Calculated properties

[LAK on r2SCAN geometries] low-density non-crystalline InGaZnO4 (mass density 5.53 g/cm³), 24 In atoms, melt-quench model no. 4, without defects (remark: such values missed their lab check, which had only other elements; a learned potential made the glass): average magnitude of the ¹¹⁵In quadrupole coupling constant C_Q over all In atoms = 224 MHz, mean absolute value of C_Q (e²qQ/h) for ¹¹⁵In in the 16 InO5 polyhedra = 231 MHz, mean absolute value of C_Q (e²qQ/h) for ¹¹⁵In in the 8 InO6 polyhedra = 209 MHz